First-principles data

r2SCAN gives monoclinic FeGeTe [C2/m] a bulk modulus of 21 GPa. r2SCAN gives Mn2Fe5GaN8 [I4/mmm] a net magnetic moment of 0.19 μB/atom. r2SCAN+rVV10 predicts that GaO [P42/m] has a volume of 16.5 Å³/atom. r2SCAN predicts that a (01-12)-oriented rhombohedral YRhW$_{3}$O$_{12}$ surface [R-3] has an ionization energy of 7.00 eV.